Simulation summary

* diamond cubic Si (Fd-3m), complex formed by gold at a substitutional site and a chromium interstitial (Au_Si–Cr_i), charge 0, spin 3/2, about C3v symmetry, nucleus: Au with 4 Si at 2.32 to 2.50 Å and 1 Cr at 2.61 Å, part of the defect, 2.61 Å from the atom with the most spin: PBEsol on HSE06 geometries (remark: transition-metal guests' couplings missed their lab check; may be spin-contaminated; sensitive to the k-mesh; the orbital term is left out, and may be large) A_iso(¹⁹⁷Au) 25.3 MHz, gold-197 anisotropic hf parameter b (A∥ = a + 2b) 1.77 MHz
* 4H-SiC, gold-for-silicon substitution (AuSi), 4H polytype, charge 0, spin 3/2, on the hexagonal site of Si, about C3v symmetry, nucleus: Au with 4 C at 2.12 to 2.13 Å, part of the defect and with the most spin: DD-PBE0 on HSE06 geometries (remark: transition-metal guests' couplings missed their lab check; the orbital term is left out, and may be large) A_iso(¹⁹⁷Au) -63.1 MHz, gold-197 anisotropic hf parameter b (A∥ = a + 2b) -0.13 MHz